DFT results

O vacancy in the vicinity of the a-SiO2/a-La2O3 interface, d = 4.6 Å from interface 2 into a-SiO2, local coordination 2 × Si by HSE06 (remark: one site in one model; a metastable level; this method missed its lab check; includes rebonding) → charge transition level above the a-La2O3 VBM for -1 → 0, at the fixed geometry of the initial charge state 2.45 eV, ionic relaxation energy in charge state 0 after a vertical transition from charge state -1 2.21 eV, ΔQ (0/-1) 7.2 amu^½ Å